Calculated properties

crystal, space group, case, method, work function [eV], experiment
ScRh2Cd, No. 225, (2 1 0)-oriented surface, DFT-r2SCAN, 3.93, -
Mg2Co3Si, No. 194, (10-12)-oriented surface, DFT-r2SCAN, 3.74, -
CoNiSi4, No. 123, "(1 0 1)-oriented surface, no spin", DFT-r2SCAN, 5.01, -
Sc4TeS2, No. 63, (1 3 0)-oriented surface, r2SCAN+rVV10, 3.11, -
Pr3CuSi2, No. 62, (1 0 1)-oriented surface, DFT-r2SCAN, 2.66, -
rock-salt CdTe, Fm-3m, (331) surface, r2SCAN+rVV10, 5.14, CdTe (F-43m): work function = 5.7 eV (p-type)
Nb6AuSb, No. 200, (2 0 1)-oriented surface, DFT-r2SCAN, 4.10, -
Ir2Pd, No. 164, (01-13)-oriented surface, DFT-r2SCAN, 4.91, -